Calculated properties

With AM05, we obtain for Pd6Te5Se (R32) (remark: doubtful: it includes the strain energy of another functional's geometry) a formation energy referenced to the P63/mmc phases of PdSe and PdTe of 6.691 meV atom⁻¹.